Simulation summary

Within DFT-r2SCAN, K3Ta2O7 in I4/mmm is found to have a B0 of 106 GPa.
C14 HfAl2 was studied in DFT-r2SCAN, where its B0 equals 128 GPa.